DFT results

We ran PBEsol+SOC on Ta3Ir4Co [P4/mmm] and found that its magnetic moment per atom is 0.3 Bohr magnetons per atom. We ran r2SCAN meta-GGA on B4Fe2Ta [Immm] and found that its magnetic moment per atom is 0.4 Bohr magnetons per atom. When MnO6WZn2 [P1] (spins parallel) is calculated with DFT (PBEsol), the magnetic moment per atom is 0.5 Bohr magnetons per atom. We ran HISS on CeIrSn3 [I4mm] and found that its magnetic moment per atom is 0.2 Bohr magnetons per atom. We ran DFT-LDA on MnCoNbSi2 [I-4m2] (on the lattice of MnCoZrSi2) and found that its magnetic moment per atom is 0.0 Bohr magnetons per atom. When CoFeNi2 [I4/mmm] (+2.4% biaxial strain in the (001) plane, other dimensions held) is calculated with optPBE-vdW, the magnetic moment per atom is 1.4 Bohr magnetons per atom. We ran vdW-DF on Fe2Ni3Pd3 [Pmmm] (-3% biaxial strain in the (001) plane) and found that its magnetic moment per atom is 1.1 Bohr magnetons per atom. When GaMnRhRu [R3m] is calculated with r2SCAN meta-GGA, the magnetic moment per atom is 0.0 Bohr magnetons per atom.